ordered Sb2AsTe0.5S1.5 [Cm, No. 8] was studied in HSE06+D3, where its average bond length from As to its 3 closest atoms equals 2.609 angstrom.

BiNi2SbAs2 [P2_1, No. 4] was studied in r2SCAN, where its average bond length from As to its 3 closest atoms equals 2.423 angstrom.